First-principles data

Calculations on As2TeS2 (#14) with HISS yield a computed E_g (HISS) of 2.28 eV and a computed HISS minimum direct gap minus fundamental gap of 0.09 eV.